Computed values

According to ωB97X-D3(BJ), gaseous YH(OiPr)2⁺ (doublet, rearranged, cation of: hydridodiisopropoxoyttrium) has a shortest Y–H interatomic distance of 2.936 Å and a shortest Y–O interatomic distance of 1.928 Å.